Simulation summary

crystal; symmetry; case; theory; lowest optical phonon frequency at Γ (imaginary shown as negative) [cm^-1]
Lu2GaAlO6; No. 146; keeping the In2GaAlO6 lattice; MACE-MPA-0 (machine-learned potential); 127.1
damiaoite (PtIn2); -; biaxial ε∥ = -2%, (001) plane; PET-OMat-S (machine-learned potential); 118.8
ScPO4; No. 82; keeping the AlPO4 lattice; r2SCAN; 106.4
Cu2OSe; No. 187; -; MACE-MPA-0 (machine-learned potential); -191.8
SnTiO2Se; No. 25; -; LDA; -119.5
SnMgSe2; No. 166; -; PBEsol; 69.16
Heusler TiFe2Sn; Fm-3m; -; PET-OMat-S (machine-learned potential); 226.5
Sb2SeTe2; -; isolated sheet; LDA; 51.76
InTe; No. 187; biaxial ε∥ = +0.75%, (0001) plane; PBE+D4; 10.49
TiSi; No. 65; -; PBEsol; 144.3
TiMoH; Cm; -; PET-OMat-S (machine-learned potential); 178.2
Ta4CN; No. 157; -; PET-MAD-S 1.6 (machine-learned potential); 81.55
ordered Ga0.75Al0.25Sb; No. 156; -; PET-OMAD-S (machine-learned potential); 35.46
TaNb2PO10; No. 6; -; MACE-MPA-0 (machine-learned potential); -467.4
Nb3Te5Se; Cm; -; PET-OMat-S (machine-learned potential); 68.07
NiCl2; -; isolated sheet, ε_biax = -1.2% in plane; r2SCAN; 172.8